Si on C's site near the interface of SiO2 on 4H-SiC(1-100), 0.2 Å into the amorphous SiO2 from interface 2, at a site bonded to 1 O + 3 Si
functional: TASK
remark: one site in one model; shallow levels aren't counted; its depth differs with its charge
stable charge with the Fermi level at the VBM of 4H-SiC: 1 e
stable charge with the Fermi level at the CBM of 4H-SiC: 0.00 e